DFT results

MnNbVO<sub>6</sub> in P2<sub>1</sub>/m by HSE06 → highest Mn on-site moment magnitude within atom-centered spheres 4.12 μ_B, highest V on-site moment magnitude within atom-centered spheres 0.10 μ_B
CsKPdBr<sub>4</sub> in Pmmm by r²SCAN+rVV10 → cesium electric field gradient (V<sub>zz</sub>) -3.25 ×10²¹ V/m², η<sub>Q</sub>(Cs) 0.78, magnitude of the Cs quadrupole coupling constant 0.270 MHz, maximum cesium nuclear quadrupole resonance (NQR) frequency 0.054 MHz, potassium electric field gradient (V<sub>zz</sub>) -0.64 ×10²¹ V/m², η<sub>Q</sub>(K) 0.61